an N vacancy near the interface of Al2O3 on GaN(0001) (0.9 Å into the GaN from interface 2, the N face, (000-1), of GaN against Al2O3) was studied in TASK (remark: one site in one model; one charge is only metastable; includes a wider rearrangement of the stack; the same calculation in HSE06 missed its lab check), where its +2/+1 trap level above the GaN valence band edge equals -0.20 eV and its +1/0 trap level above the GaN valence band edge equals 3.42 eV.
a V_O–H complex near the SiO₂/polar GaN interface (1.2 Å into the amorphous SiO2 from interface 1, the Ga face, (0001), of GaN against SiO2) was studied in r2SCAN meta-GGA (remark: one site in one model; the passivant doesn't stay bonded at the defect; includes a wider rearrangement of the stack; the same calculation in HSE06 missed its lab check), where its +3/+1 trap level above the GaN valence band edge equals 0.99 eV.
O on N's site with added H near the interface of pseudomorphic Al0.25Ga0.75N on GaN(0001) (3.4 Å into the Al0.25Ga0.75N from interface 1, the Ga face, (0001), of GaN against Al0.25Ga0.75N) was studied in HSE06 hybrid DFT (remark: one site in one model; a metastable level; this method missed its lab check), where its +1/0 trap level above the GaN valence band edge equals 1.52 eV.
oxygen vacancy (V_O) in the vicinity of the HfO₂/GaN(0001) interface (3.0 Å into the amorphous HfO2 from interface 1, the Ga face, (0001), of GaN against HfO2, at a site bonded to 3 Hf) was studied in r2SCAN meta-GGA (remark: one site in one model; one charge is only metastable; the glass itself may hold the carrier; includes a wider rearrangement of the stack; the defect moves or rebonds away from this site; a lower structure may be missing; the same calculation in HSE06 missed its lab check), where its +2/+1 trap level above the GaN valence band edge equals 3.33 eV.
Within r2SCAN meta-GGA, oxygen vacancy (V_O) in the vicinity of the Al₂SiO₅/GaN(0001) interface (0.8 Å into the amorphous Al2SiO5 from interface 1, the Ga face, (0001), of GaN against Al2SiO5) (remark: one site in one model; the same calculation in HSE06 missed its lab check) is found to have a +1/0 trap level above the GaN valence band edge of 2.19 eV.
nitrogen vacancy (V_N) in the vicinity of the Si₃N₄/GaN(1-100) interface (2.5 Å into the amorphous Si3N4 from interface 2, at a site bonded to 3 Si) was studied in TASK (remark: one site in one model; one charge is only metastable; the glass itself may hold the carrier; not converged with the cell's size; the same calculation in HSE06 missed its lab check), where its +3/+1 trap level above the GaN valence band edge equals 0.70 eV.